Task: estimate the LAK on r2SCAN geometries result for a Zn atom (bonded to 4 O; 3.83 Å from the defect) at interstitial H (charge -1; as H on metal; nearest metals Ga at 1.6 Å, Zn at 2.4 Å, Ga at 3.3 Å, Zn at 3.4 Å and Zn at 3.5 Å) in amorphous InGaZnO4 of low density (4.75 g/cm³) (remark: such values missed their lab check; a learned potential made the glass; usually not the lowest form at this charge).
Answer: ⁶⁷Zn NQCC (C_Q) 24.5 MHz